SCAN run on AlGaPSb (space group Pm) (remark: doubtful: it includes the strain energy of another functional's geometry) finished: Ga2PSb–Al2PSb mixing energy (Pmn21 endmembers as reference) = 2.399 meV/atom